DFT results

When Al4In2N5Sb (P3m1) (+2% biaxial strain in the (0001) plane) is calculated with DFT-LDA, the electronic density of states near the Fermi level (within about 0.4 eV) is 0.124 states/eV per atom, the E(ε) − E(0) is 11.04 meV per atom and the average in-plane normal stress (+ tensile, − compressive) is 6.056 GPa.
When AlB3As4 (C2/m) is calculated with PET-OMat-S (machine-learned potential) (remark: doubtful: it includes the strain energy of another functional's geometry), the enthalpy of formation is 0.10 eV atom⁻¹.